With ωB97M-V/SMD//B3LYP-D4, we obtain for the second transition state in the aqueous cleavage of the Ga-Sb bond of Ga(OH)2(H2O)-SbH2 (a cluster model of GaSb) by HBr (3 further explicit waters, etchant at 1 mol/L, its parts already together, a path on which the metal first binds the new group; at this point: H transfer) a Wiberg bond order between the central Ga and the leaving Sb of 0.81, an IAO net charge q(Ga) of the central atom of 0.87 e and an IAO charge q(Sb) of the leaving atom of 0.44 e.